Calculated properties

Compound, Method, Hirshfeld partial charge on the Ta atom of the first product [e], Length of the new H-H bond in the second product [Å], MBO of the newly formed H–H bond in the second product
the gas-phase abstraction Ta(N(CH3)2)5 + H → Ta(CH3NCH2)(N(CH3)2)4 + H2, ωB97X-D3(BJ), 0.73, 0.76, 1.00